DFT results

Q: What does r2SCAN+rVV10 give for the reaction Si-N + HBr → Si-Br + H-N of one molecule with one Si-N bond in amorphous Si4O5N2 (at one 1.62 Å bond picked for a low transition state, with the attacked Si bonded to 4 N, and the leaving N to 2 Si at an angle of 142° to the bond) (remark: this method missed its lab check on reaction energies; a learned potential made the glass; the attacked bond doesn't fully break)?
A: The product-state energy with the free molecule plus empty glass as the zero of energy (negative = more stable) is -0.72 eV.

Task: estimate the r2SCAN+rVV10//rev-vdW-DF2 result for the reaction CNH* → CN* + H* on Al/Ru-terminated RuAl(110) (remark: not checked against measurements; the slab's lower magnetic state isn't used).
Answer: surface reaction energy ΔE, each adsorbate in its own cell -0.35 eV

Task: estimate the HSE06-D3(BJ)//r2SCAN+rVV10 with a ωB97M-V cluster correction result for the etch step H(g) → H (on its neighbour Ge), with the surface's Ge-Ge parted (the first reaction of H• near the Si-Ge back bond of (*Ge)(*Si)SiH2; once the site has reacted with 1 H2) on Si₀.₅Ge₀.₅(100)-(2×1), with one H on each dimer atom (near the site: one Ge atom starts bonded to Si at 2.39, Ge at 2.43, Ge at 2.44, Ge at 2.45 Å, 1.22 nm² cell) (remark: not checked against measurements; one random arrangement of the alloy).
Answer: reaction energy from the separated reactants to the product -0.86 eV

Q: What does r2SCAN+rVV10//rev-vdW-DF2 give for the reaction AlH2Cl* → AlHCl* + H* on Al-terminated Ni2Al3(10-11) (remark: this method puts whole depositions too far uphill)?
A: The surface reaction energy ΔE, each adsorbate in its own cell is -0.03 eV.

Q: What does r2SCAN+rVV10//rev-vdW-DF2 give for the reaction CH* → C* + H* on Ni-terminated δ-Ni2Si(100) (axes b < a < c) precovered with 13.4 Si per nm² (surface cell area 1.05 nm²) (remark: not checked against measurements; the surface itself rearranges)?
A: The surface reaction energy ΔE, each adsorbate in its own cell is 0.29 eV.

Q: What does RPBE//rev-vdW-DF2 give for CHCHCHCHCH(a) → CHCHCCHCH(a) + H(a) on the Rh(100) facet (remark: not checked against measurements)?
A: The surface reaction energy ΔE, each adsorbate in its own cell is -0.39 eV.

Task: estimate the r2SCAN+rVV10//rev-vdW-DF2 result for CF₃CO(a) → CCF₃(a) + O(a) on the Ir(100) facet (remark: not checked against measurements).
Answer: surface reaction energy ΔE, each adsorbate in its own cell -0.30 eV

Q: What does r2SCAN+rVV10 give for the reaction Si-O + HCl → Si-Cl + H-O of one molecule with one Si-O bond in amorphous SiO₂ (densified) (typical-bond average, N = 3) (remark: this method missed its lab check on reaction energies; the glass is a bond-switching model; at some sites the attacked bond doesn't fully break)?
A: The product-state energy with the free molecule plus empty glass as the zero of energy (negative = more stable) is 1.85 eV.